Simulation summary

Mg6Ir (Cmcm), (110) surface, ending in Mg over 2 Mg | DFT (r2SCAN) | electron work function 3.52 eV
AgCu2MnSe4 (I-42m), (110) surface, ending in Se over 2 Cu | DFT (r2SCAN) | electron work function 5.73 eV